Computed values

Within PBEsol+DMFT, Ni5SnS2 in #139 is found to have a largest local d moment surviving at long times in the paramagnet of 0.107 μ_B, a largest instantaneous d-shell moment m_inst of 1.030 μ_B and a ratio of the quasiparticle effective mass to the band mass of 1.436.
TaNb2Si6 in #1 was studied in vdW-DF-cx, where its density of electronic states g(E) within roughly 0.4 eV on either side of the Fermi level equals 0.314 states/eV per atom.
AgInS2 in P3m1 (on the lattice of AgInSe2) was studied in DFT (LDA) (remark: without LO-TO splitting), where its ω_max(Γ) equals 288 cm⁻¹.
Within DFT-r2SCAN, Sc5Ag4Zn in #123 (uniaxial strain ε = -1.5% along [110]) is found to have a density of electronic states g(E) within roughly 0.2 eV on either side of the Fermi level of 0.734 states/eV per atom and a uniaxial stress (tension positive) of -1.326 GPa.
Y5ScNi2Zn4 in #12 was studied in r²SCAN+rVV10+SOC, where its density of electronic states g(E) within roughly 0.4 eV on either side of the Fermi level equals 0.637 states/eV per atom.
TaNbC2 in P-6m2 (at 5 GPa) was studied in SCAN, where its V/N equals 10.9 Å^3/atom.
KSrBi in P4/nmm was studied in PET-OMAD-S+D3(BJ) (machine-learned potential), where its lowest zone-center optical phonon frequency (negative if imaginary) equals 44.64 cm⁻¹.
ScO2 in #12 ((001) biaxial strain, ε = -1.2%) was studied in TASK, where its calculated direct band gap equals 4.612 eV.
β-Li3N (under +4.5% shear between [11-20] and [1-100]) was studied in DFT (LDA), where its CBM effective mass equals 0.32 m_e.
FeCo2PtN in P4/mmm (+1% biaxial strain in the (001) plane) was studied in DFT-PBEsol, where its unit-cell parameter a equals 3.776 angstrom, its unit-cell parameter c equals 3.792 angstrom, its density equals 11.76 g cm⁻³, its average nearest-neighbor distance ⟨dNN⟩ equals 2.046 angstrom, its shortest Fe–neighbor distance in the first coordination shell equals 1.896 angstrom and its distance from iron to the furthest atom in its first coordination sphere equals 1.896 angstrom.
Within r²SCAN+D3(BJ), C20H28F2O4 in #14 is found to have a bulk modulus K of 11 GPa.
U3Si2C2 in I4/mmm was studied in DFT-PBEsol, where its magnetic moment equals 0.56 μ_B/atom.